First-principles data

formula; space group; system; theory; remark; result
monoclinic In3AlN4; Cm, No. 8; -; HSE06; -; magnetic moment per atom 0.00 μ_B/atom
orthorhombic Zn4O3S; Pmn21, No. 31; -; r²SCAN; -; volume 13.5 Å³ per atom
hexagonal antiperovskite Ba3SbN; -; (21-30) surface plane; r2SCAN+rVV10; perhaps lowered by a distortion; surface energy γ 0.67 J m-2
monoclinic Sc2(SeO3)2(SeO4); P21/c, No. 14; -; HSE06; -; calculated band-gap energy 5.68 eV
tetragonal Ta3Ga2; P4/mbm, No. 127; -; r²SCAN; -; "strain at ultimate tensile strength (UTS) 28 %; c-axis ideal tensile strength σ_ideal 35.7 GPa"
kyawthuite (BiSbO4); C2/c, No. 15; -; r²SCAN; -; "shear modulus 64 GPa; E-modulus 159 GPa"
Ag2InGaTe4; I-4; -; the RPA on the volume (on r2SCAN's orbitals); -; RPA atomic volume 31.82 Å³ per atom
Mn2RhPb; I-4m2; double counting: fixed, bands: pbesol, kelvin: 600; PBEsol+DMFT at 600 K with a fixed double counting; -; "spectral weight on magnetic ions normalised to the total at the poorer edge of the DMFT energy gap, assigned 0 if there is no gap or a broad band sets it 0.00 %; DMFT average long-lived local moment per Mn atom 3.47 μB"
α-Sn2P2O7; P21/c, No. 14; -; the RPA on a reaction (on r2SCAN's orbitals, with some energies from r2SCAN); from its rivals; V_avg (RPA, vs. Li, lower cutoff 1.5 V) 2.70 V
trigonal Bi4GeTe7; P-3m1, No. 164; -; r2SCAN+rVV10; -; magnetic moment per atom 0.00 μ_B/atom
SrZn2P2; P-3m1; -; r²SCAN; -; formation energy -0.84 eV per atom
hexagonal CePd2Ga3; P6/mmm, No. 191; -; r2SCAN+rVV10; -; "density 8.79 g/cm^3; energy above the convex hull of competing phases 8 meV atom⁻¹; crystal binding energy relative to isolated atoms 4.50 eV per atom; density of states at the Fermi level 0.54 per eV per atom"
monoclinic Li3P11; Cm, No. 8; -; HSE06; -; calculated Eg (direct) 2.19 eV
ZrNiZn4; Cmcm; -; r²SCAN; -; formation energy -0.25 eV per atom
tetragonal CuAuSn; I4/mmm, No. 139; (112) surface plane; GGA-PBEsol; -; work function 4.58 eV
monoclinic Ni2Te3O8; C2/c, No. 15; -; r2SCAN+U; -; calculated Eg (direct) 3.55 eV
orthorhombic Y4Ni2Zn3; Cmmm, No. 65; -; r²SCAN; -; formation energy -0.38 eV per atom
monoclinic Sn4TeSe3; Pm, No. 6; -; AFQMC on cohesion (with the RPA's size correction); -; "AFQMC cohesive energy 3.418 eV per atom; ratio of the correlation contribution to the total cohesive energy 58 %"
trigonal PdThS2; P3m1, No. 156; -; rev-vdW-DF2; -; volume 22.8 Å³ per atom
orthorhombic Ca3SiBr2; Immm, No. 71; -; r²SCAN; -; volume 29.0 Å³ per atom
Ag2CdGeS4; Pmn21; (010) surface; r2SCAN+rVV10; -; ionization potential 5.72 eV
SrGa4Se7; Pmn21; -; HSE06; -; calculated band-gap energy 2.83 eV
orthorhombic VB2O4; Pbcn, No. 60; -; r2SCAN+U; -; formation energy -2.44 eV per atom
antifluorite Rb2Te; -; -; r2SCAN+rVV10; -; magnetic moment per atom 0.00 μ_B/atom
orthorhombic Sr3Pd3Ga2; Pnma, No. 62; -; r²SCAN; -; bulk modulus B 51 GPa
tetragonal GaOF; P41212, No. 92; -; r²SCAN; -; formation energy -2.44 eV per atom
rhombohedral Fe3Ga2; R-3m, No. 166; double counting: fixed, bands: pbesol, kelvin: 600; PBEsol+DMFT at 600 K with a fixed double counting; -; spectral weight on magnetic ions normalised to the total at the poorer edge of the DMFT energy gap, assigned 0 if there is no gap or a broad band sets it 0.00 %
La3Si2; P4/mbm; -; r²SCAN; -; volume 28.3 Å³ per atom
orthorhombic Pd4SnSi; Pmc21, No. 26; -; r2SCAN+rVV10; -; bulk modulus B 163 GPa
trigonal CaMg2P2; P-3m1, No. 164; -; diffusion Monte Carlo on cohesion (with LDA's fixed nodes, against r2SCAN); -; cohesive energy correction ΔE_coh from diffusion quantum Monte Carlo -0.15 eV per atom
SrMgO2; Pnma; (101) surface; r²SCAN; -; ionization potential 4.04 eV
tetragonal Ba4Bi2O; I4/mmm, No. 139; -; r2SCAN+rVV10; -; "density 6.33 g/cm^3; crystal binding energy relative to isolated atoms 4.13 eV per atom"